DFT results

| Compound | Space group | Case | Functional | Remark | Result |
|---|---|---|---|---|---|
| gas-phase reaction PdMe2(PMe3)2 → PdMe2(PMe3) + PMe3 | - | - | ωB97M(2)//PBE0-D3(BJ) | not checked against measurements | bond dissociation enthalpy, ΔH_298 154.7 kJ mol⁻¹ |
| In-site-doped InAs (F-43m) with 2.8×10²⁰ Si atoms per cm³ (1.56% of that sublattice) | - | periodic array of neutral dopants, at the undoped r2SCAN+rVV10 lattice, no spin-orbit coupling | r2SCAN meta-GGA | the same calculation in HSE06 missed its lab check; the sampled k-points may miss some valleys | m*e,opt 0.237 mₑ; unscreened free-carrier plasma energy 1.27 eV |
| silanol-terminated SiO2(101) in the α-cristobalite structure, αOH = 4.9 OH/nm² (single silanols only) | - | reaction O-HfCl3* + iPrOH → O-HfCl2(OiPr)* + HCl (co-reactant's ligand exchange; following O-H* + HfCl4 → O-HfCl3* + HCl; the grafted Hf is bonded to one O and one OH of the surface), 1.63 nm² cell | r2SCAN+rVV10 | - | TS distance between the H and Cl atoms that become bonded 1.65 Å; TS distance between the Hf and O atoms that become bonded 2.04 Å; transition-state interatomic distance of the O–H bond broken in the reaction 1.11 Å; transition-state interatomic distance of the Hf–Cl bond broken in the reaction 3.69 Å; lower bound on the magnitude of the imaginary frequency at the transition state 53 cm⁻¹ |
| gas-phase reaction TiCl4 + Si(CH3)(OSiH3)3 → Ti(CH3)Cl3 + SiCl(OSiH3)3 | - | second reactant: a molecular model of a methyl; surface modeled: a low-k organosilicate | transition-state theory with Eckart tunneling on r2SCAN-D4//ωB97X-D3(BJ) | not checked against measurements; another of the model's groups binds in the highest saddle, which may lie too low | log₁₀ of the second-order rate constant (cm³ molecule⁻¹ s⁻¹) in the infinite-pressure limit at 100 °C -40.7; log₁₀ of the second-order rate constant (cm³ molecule⁻¹ s⁻¹) in the infinite-pressure limit at 200 °C -35.6; log₁₀ of the second-order rate constant (cm³ molecule⁻¹ s⁻¹) in the infinite-pressure limit at 300 °C -32.2; log₁₀ of the second-order rate constant (cm³ molecule⁻¹ s⁻¹) in the infinite-pressure limit at 400 °C -29.8 |
| OH-terminated amorphous HfO2 (6.7 OH nm⁻²) | - | butylamine adsorbed, 1.19 nm² cell | r2SCAN+rVV10 | one patch of a glass that a learned potential made | change in the cell's dipole moment on adsorption (positive if its positive end points outward) 0.24 e Å; ΔE_ZPE of adsorption 0.08 eV; harmonic adsorption entropy at 250 °C and 1 bar -192 J/(mol K) |
| rutile SnO2 | - | Y replacing Sn (Y(Sn)), in its lowest form at each charge | HSE06 hybrid DFT | not checked against measurements | formation energy change ΔE_form at the VBM for defect charge -1 and a -1.5% hydrostatic change in cell volume 202 meV; formation energy change ΔE_form at the VBM for defect charge -1 and a +1.5% hydrostatic change in cell volume -195 meV; E_form(ε_biax = -2%) − E_form(ε_biax = 0), (001) plane, q = -1, EF = EV 305 meV; E_form(ε_biax = +2%) − E_form(ε_biax = 0), (001) plane, q = -1, EF = EV -253 meV; ΔE^f (q = -1, EF = Ev, σ ∥ [100], ε = -1%) 32 meV; ΔE^f (q = -1, EF = Ev, σ ∥ [100], ε = +1%) -29 meV |
| clean cobalt (0001) surface | - | reaction HfCl4 → HfCl3* + Cl* at a full inhibitor layer of (dimethylamino)trimethylsilane (bound by SiMe3(NMe2) → SiC5H14N* + ½ H2; 2.0 per nm²), less one molecule per cell,, 1.47 nm² cell, gas at 10 Pa | transition-state theory on optB88-vdW//r2SCAN+rVV10 | not checked against measurements; from a constrained structure, not a true saddle; the product can fall back, so it assumes a further step that takes 1 s; with estimated vibrations | log10 of the site-normalised net rate (s⁻¹) at 150 °C, parallel reactions not considered -0.7; log10 of the site-normalised net rate (s⁻¹) at 250 °C, parallel reactions not considered -0.4; log10 of the site-normalised net rate (s⁻¹) at 350 °C, parallel reactions not considered -0.1 |
| model native oxide of W: a-WO3, 4.1 OH nm⁻² | - | MoO2Cl2 adsorbed on a full inhibitor layer of butanethiol (bound by BuSH + OH* → C4H9S* + H2O; 4.1 per nm²), 1.46 nm² cell | transition-state theory on HSE06-D3(BJ)//r2SCAN+rVV10 | not checked against measurements; one patch of a glass that a learned potential made; with estimated vibrations | molecular desorption activation energy from the local Arrhenius slope at 400 °C 0.84 eV; common logarithm of k_des in s⁻¹ for the molecularly adsorbed species leaving intact at 250 °C 9.6; common logarithm of k_des in s⁻¹ for the molecularly adsorbed species leaving intact at 400 °C 11.4; common logarithm of k_des in s⁻¹ for the molecularly adsorbed species leaving intact at 550 °C 12.6 |
| a-InGaZnO (In:Ga:Zn = 2:1:1) with one O atom replaced by N | - | at an O site originally bonded to Ga at 1.84 Å, Zn at 1.86 Å, In at 2.14 Å, Fermi level at the conduction band minimum, against ½N2 and ½O2 | DD-PBE0 | a learned potential made the glass; not checked against measurements, and a related check on crystals missed; one site in one model | charged-state formation energy (q = -1) 3.35 eV |
| oxygen impurity at the (11-23)[1-100] symmetric tilt boundary in hexagonal close-packed ruthenium | - | one solute atom per 0.83 nm² | r2SCAN meta-GGA | not checked against measurements; the host has moments that may be an artifact | free-surface segregation energy, ΔE_seg^FS, relative to interstitial solute in bulk Ru, for the lowest-energy site on either fracture surface (negative = segregation favored) -4.28 eV |
| Al8Mo3 | C2/m, No. 12 | jump of one matrix molybdenum atom into an adjacent vacant molybdenum site, 3.68 Å jump with fractional vector 0.09, 0, -0.34, from the 2a Mo site to the 4i Mo site, cell with β = 101° | LAK + a wind-force scattering model | the same calculation in r2SCAN missed its lab check; the scattering model may not suit this case; may be far off, as the crystal has few carriers; another atom leaves its site on the way; the calculated sign isn't robust; its sign is often wrong in transition metals | wind effective charge–resistivity product K for current along the hop direction (negative if the atom is pushed with the electrons) 473 μΩ cm |
| a-In–Ga–Zn–O with cation ratio In:Ga:Zn = 2:1:2 | - | Zn atom (bonded to 4 O at 1.90 to 2.07 Å), defect-free, quenched sample 4 | HSE06 on r2SCAN geometries | such values missed their lab check; a learned potential made the glass | nuclear quadrupole coupling constant C_Q of ⁶⁷Zn -25.0 MHz |
| the gas-phase dissociation GaCl2(NMe3)⁻ → GaCl2⁻ + NMe3 | - | - | ωB97M-V//ωB97X-D3(BJ) | not checked against measurements | dissociation energy at 0 K 0.40 eV |
| breaking of the Si-N bond by F⁻(aq) in silicon nitride modeled as the cluster Si(NHSiH3)2F-NHSiH3 | - | 3 further explicit waters, etchant at 1 mol/L, associative path | LC-ωPBE-D3(BJ)/SMD//B3LYP-D4 | this method missed its lab check | reactant-complex free energy at 25 °C, referenced to the free reactants 27.6 kJ mol⁻¹; activation free energy ΔG‡ from the isolated reactants to TS1 at 25 °C (H transfer with formation of the Si-O bond) 73.7 kJ mol⁻¹; ΔG for forming the first intermediate, an adduct, from the separate reactants at 25 °C 46.1 kJ mol⁻¹; G(TS2, 2 H transfers) − G(separated reactants) at 25 °C 74.3 kJ mol⁻¹; Gibbs energy ΔG of the 2nd intermediate (addition complex) relative to the infinitely separated reactants at 25 °C 37.0 kJ mol⁻¹; TS3 free energy referenced to the free reactants (Si-F bond making, 25 °C) 88.9 kJ mol⁻¹ |
| gas-phase reaction Al(CH3)ClI → Al(CH3)Cl + I | - | - | a collision-limit estimate on ωB97M(2)//PBE0-D3(BJ) with Lindemann falloff | not checked against measurements | lg(k_upper / s⁻¹) at 300 °C, 100 Pa of N2 -15.8 |
| perovskite SrTiO3 with 1 Ti replaced by Zr in a supercell of 8 formula units | - | stress-free, space group R3, pseudocubic axes a ≤ b ≤ c | DFT-LDA | not checked against measurements; omits the quantum motion that keeps real SrTiO3 non-polar; includes local shifts around the defects | site-averaged Ti polar displacement δa 0.056 Å; mean polar off-centring of titanium along the b axis 0.056 Å; site-averaged Ti polar displacement δc 0.056 Å |